{"formula": "zinc blende Al0.67Sc0.33N with Ca on 18.8% of the cation sites and compensating vacancies on 6.25% of the N sites", "case": "stress-free, one quasi-random Al23Sc16Ca9N45 cell", "xc": "r2SCAN+rVV10", "ECN(N)": 3.4, "average bond distance of N to its bonded neighbors [Å]": 1.976}